Simulation summary

Task: estimate the vdW-DF2 result for the Co<sub>2</sub>(CO)<sub>8</sub> adsorption complex on clean Cu(111) (molecular adsorption, coverage 1.14 nm⁻²) (remark: at best metastable, as a reacted form is lower in r2SCAN+rVV10).
Answer: closest bonding distance of adsorbate C to surface Cu 2.15 Å